Simulation summary

compound; system; method; mean chlorine-molybdenum bond length to the surface before the kick [Å]; q(Cl) of the kicked atom (Bader partitioning, before recoil) [e]; average Bader charge on the bonded Mo neighbours prior to recoil [e]
initially adsorbate-free Mo(110) slab with Cl added at an areal density of 7.2 nm⁻²; recoil ejection of Cl from the surface, kick along the outward normal to the Cl atom, which has 3 Cl-Mo bonds to the surface and is outermost, 0.84 nm² cell at 0 K; r²SCAN; 2.57; -0.57; 0.26